Calculated properties

Formula & Functional & Work of separation [J/m²] & Shortest distance across [Å] & Interface dipole [eV] \\
\hline
tetragonal LaSF(001)/tetragonal MgGeAs$_2$(100) junction & r2SCAN+rVV10 & 0.87 & 2.43 & 0.17 \\